Compound  Symmetry  Functional  Result
RbZnInAs2  C2/m  r2SCAN+rVV10  conduction-band effective mass along b 0.13 mₑ; m_n* at 10° to the bc-plane normal 0.28 mₑ; m_e* (10° from [001]) 0.57 mₑ
Ba5As2PO  Cmc2_1  r2SCAN+rVV10  hole effective mass along the c axis 0.47 mₑ; effective mass of holes in the a direction 2.5 mₑ; hole effective mass along b 7.4 mₑ
Ti4Rh5Ga  P4/mmm  r2SCAN meta-GGA  Ga 4p orbital occupancy per atom 2.2; mean energy of the filled gallium 4p states measured from the Fermi level -4.35 eV
PtVTe4  C2/m  r2SCAN+rVV10  Drude plasma frequency 2.52 eV; root-mean-square Fermi velocity 4.11 ×10⁵ m/s; resistivity–mean free path product (ρλ) 34.4 ×10⁻¹⁶ Ω m²; smallest intraband plasma frequency 1.98 eV; maximum plasma frequency 2.96 eV; ρλ product along the best axis 25.1 ×10⁻¹⁶ Ω m²
Ta4V3Rh  P4/mmm  r2SCAN meta-GGA  V/N 15.6 Å³/atom
Mn2OF3  Pnma  r2SCAN+U  V_zz at the O nucleus -6.92 ×10²¹ V/m²; η_Q(O) 0.39; modulus of the oxygen nuclear quadrupole coupling e²Qq/h 4.28 MHz; O NQR frequency ν_NQR (highest line) 1.25 MHz
TiPtCuAu  I-4m2  r2SCAN meta-GGA  imaginary part of the dielectric constant due to interband transitions at 3 eV 23; imaginary part of the dielectric constant due to interband transitions at 5 eV 6.8
PuOsB4  Cmmm  r2SCAN meta-GGA  orbital-resolved DOS at E_F for Pu 6d (eV⁻¹ per Pu atom) 0.094; orbital-resolved DOS at E_F for Pu 5f (eV⁻¹ per Pu atom) 1.39; orbital-resolved DOS at E_F for Os 5d (eV⁻¹ per Os atom) 0.24; orbital-resolved DOS at E_F for B 2p (eV⁻¹ per B atom) 0.052
MgFe5Rh6  Immm  r2SCAN meta-GGA  average QTAIM charge of Mg 1.60 e; average QTAIM charge of Fe 0.66 e; average QTAIM charge of Rh -0.82 e
LaGdPd2P2O2  P4mm  r2SCAN meta-GGA  ΔH_f -2.05 eV atom⁻¹
NaAgPbCl4  Imma  r2SCAN shifted to the HSE06 gap+SOC  refractive index at 589 nm for light polarized along a 1.94; n_b(589 nm) 1.98; RI at 589 nm (along c) 1.96
C14H8Cl4N2OS  P-1  r2SCAN+rVV10  V_zz at the O nucleus -15.3 ×10²¹ V/m²; η_Q(O) 0.02; modulus of the oxygen nuclear quadrupole coupling e²Qq/h 9.47 MHz; O NQR frequency ν_NQR (highest line) 2.84 MHz; V_zz at the S nucleus 20.3 ×10²¹ V/m²; η_Q(S) 0.79
Na2Li3CoO4  Pnnm  r2SCAN+U  nearest-neighbour Co–O distance 1.83 Å; nearest-neighbour Li–O distance 1.88 Å; nearest-neighbour Na–O distance 2.40 Å
Ti2MnCoPt2Ga2  P-4m2  r2SCAN meta-GGA  N(E_F) 0.67 per eV per atom
cubic BaBiO3  Fm-3m  r2SCAN meta-GGA  orbital-resolved DOS at E_F for Ba 5d (eV⁻¹ per Ba atom) 0.00; orbital-resolved DOS at E_F for Bi 6s (eV⁻¹ per Bi atom) 0.040; orbital-resolved DOS at E_F for Bi 6p (eV⁻¹ per Bi atom) 0.008; orbital-resolved DOS at E_F for O 2p (eV⁻¹ per O atom) 0.035
VMo11  Immm  r2SCAN meta-GGA  V/N 15.4 Å³/atom
Mg6PtGa  I4/mmm  r2SCAN meta-GGA  resistivity × MFP, worst axis 21.0 ×10⁻¹⁶ Ω m²
Ta2NiPd6  P4_2/mnm  r2SCAN meta-GGA  modulus of the nickel nuclear quadrupole coupling e²Qq/h 23.6 MHz; Ni NQR frequency ν_NQR (highest line) 11.9 MHz
Zr4TiZn7  P-1  r2SCAN meta-GGA  closest Zn–Zn contact distance 2.38 Å; nearest-neighbour Ti–Zn distance 2.74 Å; nearest-neighbour Zr–Zn distance 2.76 Å
Nd2MgSnO6  P2_1/c  r2SCAN meta-GGA  electron effective mass for density of states calculations 0.50 mₑ; conduction band effective density of states N_c at 300 K 8.8e+18 per cm³; energy offset of the second conduction band from the first 0.93 eV; m_h* 5.7 mₑ; m_h* (DOS) 9.4 mₑ; hole effective density of states (Nv) at 300 K 7.3e+20 per cm³
ordered ScHf0.5Ti1.5N3  C2/m  r2SCAN meta-GGA  real part of the dielectric constant at a wavelength of 633 nm -5.0; imaginary permittivity ε″ at 633 nm 3.1
Sc4Pd7Ga6  Im-3m  r2SCAN meta-GGA  ΔH_f -0.84 eV atom⁻¹
Sr2Ru2O7  Fd-3m  r2SCAN meta-GGA  Ru 4d orbital occupancy per atom 5.6; mean energy of the filled ruthenium 4d states measured from the Fermi level -4.54 eV; O 2p orbital occupancy per atom 4.9; mean energy of the filled oxygen 2p states measured from the Fermi level -3.21 eV
ZrTi2Ru3  P4/mmm  r2SCAN meta-GGA  nearest-neighbour Ti–Ru distance 2.67 Å; nearest-neighbour Zr–Ru distance 2.79 Å
Rb2NbPdS4  Fddd  r2SCAN+rVV10 shifted to the HSE06 gap  refractive index at 589 nm for light polarized along a 2.15; n_b(589 nm) 1.73; RI at 589 nm (along c) 1.22
Sr2Ni3AgAs4  P-4m2  r2SCAN meta-GGA  imaginary part of the dielectric constant due to interband transitions at 0.5 eV 58; imaginary part of the dielectric constant due to interband transitions at 0.75 eV 51; imaginary part of the dielectric constant due to interband transitions at 1 eV 38; imaginary part of the dielectric constant due to interband transitions at 1.25 eV 20; imaginary part of the dielectric constant due to interband transitions at 1.5 eV 14; imaginary part of the dielectric constant due to interband transitions at 2 eV 6.3
InSeS  P21/c  r2SCAN+rVV10  avg. Bader vol. (In) 17.8 Å³; avg. Bader vol. (Se) 30.1 Å³; avg. Bader vol. (S) 29.5 Å³
ScMnPt2  P4/mmm  r2SCAN meta-GGA  C11 230 GPa; C12 105 GPa; C13 141 GPa; C33 255 GPa; C44 92.9 GPa; C66 71.6 GPa
Ag25Bi3O18  P-3  r2SCAN meta-GGA  C11 122 GPa; C12 91.2 GPa; C13 71.2 GPa; C33 91.3 GPa; C44 9.3 GPa; C14 1.8 GPa
LiMn3S4F2  P-3m1  r2SCAN+rVV10  avg. Bader vol. (Li) 3.5 Å³; avg. Bader vol. (Mn) 10.0 Å³; avg. Bader vol. (S) 24.1 Å³; avg. Bader vol. (F) 14.1 Å³
ZrCo5Si3  P6_3/m  r2SCAN meta-GGA  nearest-neighbour Co–Si distance 2.21 Å; nearest-neighbour Zr–Si distance 2.80 Å
Pd4CuIn  C2/m  r2SCAN meta-GGA  unscreened Drude plasma energy 5.98 eV; lowest bare plasma energy over all polarisations 5.62 eV; −Re(ε)/Im(ε) at a wavelength of 633 nm 0.50; solar-weighted absorptance of an optically thick sample 34 %; luminous transmittance T_lum for a 10 nm thin film 30 %; hyperbolic bandwidth 0.00 eV